Simulation summary

DFT-LDA gives a neutral missing nitrogen atom in Hf₄CNS₂ (P-3m1) (32 atoms per supercell, pure elements as reference) (remark: doubtful: it includes the strain energy of another functional's geometry) a formation enthalpy of 4.54 eV. GGA-PBE gives the neutral hydrogen interstitial in CaB₃C₃ (R3m) (28 atoms per supercell, pure elements as reference) (remark: doubtful: it includes the strain energy of another functional's geometry) a formation enthalpy of 1.46 eV. GGA-PBE predicts that a neutral selenium self-interstitial in anticotunnite Cs₂Se (24-atom supercell, Cs-rich conditions) (remark: doubtful: it includes the strain energy of another functional's geometry) has a formation enthalpy of 3.28 eV. SevenNet-0 (machine-learned potential) gives a neutral missing carbon atom (site 1 of 6) in ordered Sn₀.₅Si₀.₅C (P3m1) (36 atoms per supercell, pure elements as reference) a formation enthalpy of -0.38 eV. GGA-PBEsol predicts that neutral cobalt on the iron site in CoFe (P2₁/m) (32-atom supercell, Fe-rich conditions) has a formation enthalpy of 0.09 eV. GGA-PBEsol gives a neutral missing platinum atom in L11 PtAg (32-atom supercell, Pt-rich conditions) (remark: doubtful) a formation enthalpy of 1.82 eV. GGA-PBE predicts that neutral germanium on the tin site (next to 1 Ge and 3 Sn) in ordered Sn₀.₅Ge₀.₂₅Si₀.₂₅ (R3m) (28 atoms per supercell, pure elements as reference) has a formation enthalpy of -0.22 eV. vdW-DF-C09 gives a neutral O interstitial in TiBr3 (R-3) (32-atom cell, Ti-rich) (remark: doubtful: it includes the strain energy of another functional's geometry) a formation enthalpy of -2.28 eV. MACE-MPA-0 (machine-learned potential) predicts that a neutral P interstitial in marcasite-type RuP2 (Pnnm) (24-atom cell, Ru-rich) has a formation enthalpy of 3.90 eV. SevenNet-l3i5 (machine-learned potential) gives the neutral fluorine interstitial in ordered Si₀.₅Ge₀.₅ (Pmma) (biaxially strained by +3% in the (010) plane ({110} in cubic notation), cell of 32 atoms, silicon-rich conditions) a formation enthalpy of -1.37 eV. GGA-PBE gives a neutral Sb vacancy in GaSb (I-4m2) (under +3% of biaxial strain in the (001) plane, 32-atom cell, Ga-rich) (remark: doubtful: it includes the strain energy of another functional's geometry) a formation enthalpy of 2.30 eV. GGA-PBEsol predicts that a neutral missing oxygen atom (next to 2 Li and 1 Ta) in Li₂TaNbO₆ (Amm2) (30 atoms per supercell, pure elements as reference) (remark: doubtful: it includes the strain energy of another functional's geometry) has a formation enthalpy of 5.67 eV. LAK predicts that the neutral hydrogen interstitial in NiAg₂Al₃ (P4/mmm) (24 atoms per supercell, pure elements as reference) (remark: doubtful: it includes the strain energy of another functional's geometry) has a formation enthalpy of 1.31 eV. GGA-PBEsol gives neutral aluminum on the indium site (site 2 of 2) in In₂GaAlP₄ (R3m) (32 atoms per supercell, pure elements as reference) a formation enthalpy of -0.82 eV. r²SCAN gives a neutral missing boron atom in SrB₆ (Pm-3m) (56-atom supercell, B-rich conditions) (remark: doubtful) a formation enthalpy of 4.86 eV. PET-OMAD-S (machine-learned potential) predicts that a neutral missing sulfur atom in 2H-TaS₂ (P6₃/mmc) (24-atom supercell, S-rich conditions) (remark: doubtful: it includes the strain energy of another functional's geometry) has a formation enthalpy of 3.03 eV. PET-OMat-S (machine-learned potential) predicts that neutral sodium on the lithium site in NaLiNb₂O₆ (R3) (40 atoms per supercell, pure elements as reference) has a formation enthalpy of 0.36 eV. PBE+D4 predicts that a neutral missing bismuth atom (next to 3 Bi and 3 Se) in laitakarite (Bi₄Se₃) (in-plane strain: +0.8% biaxial, plane: (0001), cell size: 28 atoms, μ_Bi at the Bi-rich limit) (remark: doubtful: it includes the strain energy of another functional's geometry) has a formation enthalpy of 1.59 eV. PET-OMat-S (machine-learned potential) gives a neutral missing nitrogen atom in TaMoN₂ (P-3m1) (36 atoms per supercell, pure elements as reference) a formation enthalpy of 2.40 eV. MACE-MPA-0 (machine-learned potential) predicts that a neutral missing tellurium atom in BeGeCTe (I2₁2₁2₁) (+3% biaxial epitaxial strain on (010) (ordered-phase indexing), 32-atom simulation cell, elemental phases as reference) has a formation enthalpy of -0.12 eV. GGA-PBEsol predicts that a neutral O vacancy (site 4 of 4) in Re3MoO12 (P4/mmm) (32-atom cell, from the pure elements) has a formation enthalpy of 3.84 eV. GGA-PBE gives a neutral missing zirconium atom in ZrTi₂C₃ (P-3m1) (24 atoms per supercell, pure elements as reference) a formation enthalpy of 8.47 eV. SevenNet-l3i5 (machine-learned potential) predicts that a neutral missing fluorine atom in alpha-AlF₃ (R-3c) (32-atom supercell, Al-rich conditions) has a formation enthalpy of 1.71 eV. GGA-PBE gives a neutral Zn vacancy in InGaZnO4 (R3m) (28-atom cell, from the pure elements) (remark: doubtful: it includes the strain energy of another functional's geometry) a formation enthalpy of 5.77 eV. SCAN gives a neutral missing carbon atom (site 1 of 2) in 4H-SiC (P6₃mc) (32-atom supercell, Si-rich conditions) (remark: doubtful: it includes the strain energy of another functional's geometry) a formation enthalpy of 4.13 eV. GGA-PBEsol gives neutral selenium on the palladium site in PdSe (P-3m1) (36-atom supercell, Se-rich conditions) a formation enthalpy of 0.88 eV. GGA-PBEsol predicts that the neutral lithium interstitial in MgO₂ (Pa-3) (24-atom supercell, Mg-rich conditions) (remark: doubtful: it includes the strain energy of another functional's geometry) has a formation enthalpy of 1.75 eV. MACE-MPA-0 (machine-learned potential) predicts that a neutral missing hafnium atom in ordered Hf₀.₅Zr₀.₅O₂ (P-4m2) (24 atoms per supercell, pure elements as reference) has a formation enthalpy of 15.88 eV. rSCAN predicts that a neutral missing boron atom in Ga₂BAs₃ (P3m1) (24 atoms per supercell, pure elements as reference) (remark: doubtful: it includes the strain energy of another functional's geometry) has a formation enthalpy of 0.73 eV. PBE+D3 gives a neutral missing silicon atom (site 2 of 2) in ordered Ge₀.₂₅Si₀.₇₅O₂ (C2) (24 atoms per supercell, pure elements as reference) (remark: doubtful: it includes the strain energy of another functional's geometry) a formation enthalpy of 14.67 eV. PBE+D3(BJ) predicts that neutral selenium on the tungsten site (next to 3 S and 3 Se) in ordered WS₁.₅Se₀.₅ (P3m1) (24 atoms per supercell, pure elements as reference) has a formation enthalpy of 5.75 eV. GGA-PBEsol predicts that neutral silicon on the germanium site (site 2 of 2) in Si₂CGe (P3m1) (32 atoms per supercell, pure elements as reference) has a formation enthalpy of -0.29 eV.